Calculated properties

crystal  symmetry  functional  remark  E_mix (ref. SrPdAuSi₂ and SrPdAuGe₂, both I4̄m2) [meV per atom]
monoclinic Sr₂Pd₂Au₂Si₃Ge  C2, monoclinic  vdW-DF  doubtful: it includes the strain energy of another functional's geometry  -1.698